First-principles data

Compound	Space group	System	Theory	Remark	Result
3R-CuAlO2	-	Ga_{Cu} center, 1 of 7 replaced	DD-RSH-CAM	-	theoretical largest Eg near the Fermi energy 2.541 eV; theoretical HOMO-LUMO energy gap ΔEHL 2.541 eV
SrOs2O6(10-11) surface	P-31m	6.8 Å thick	HSE	doubtful: it includes the strain energy of another functional's geometry	surface formation energy 0.41 J m-2
CaAg4P2	Cmmm	-	DFT-LDA	-	formation enthalpy -0.36 eV/atom
Ba2CaF6(010) surface	Immm	8.9 Å thick	HSE	-	theoretical band gap Eg 4.88 eV
LaCu2SnSb(110) surface	P4/nmm	4.4 Å thick	r²SCAN	-	nearest-neighbor distance averaged over all atoms 2.669 Å; film thickness (nucleus to nucleus) 2.994 Å; minimum distance between any two atoms 2.551 Å
WMo2VTe8	Pmm2	neutral vanadium-on-tellurium antisite defect (site 2 of 4), supercell size: 24 atoms	r2SCAN+rVV10	-	average outward displacement of the defect's nearest neighbors 0.014 Å; maximum host-atom displacement 0.055 Å
LiGaS2	I-42d	-	WC	-	elastic tensor component C33 62.01 GPa; elastic tensor component C44 32.16 GPa; maximum phonon frequency at Γ (simulation cell) 388.0 cm-1; ν_VRH 0.302; longitudinal sound speed in the polycrystalline material 4.992 km/s; polycrystalline shear wave velocity 2.659 km/s
YCuAl	P31m	In_{Al} center, 1 of 9 replaced	r2SCAN+SOC	-	density of states within about 0.4 eV of the Fermi energy 0.534 states/eV per atom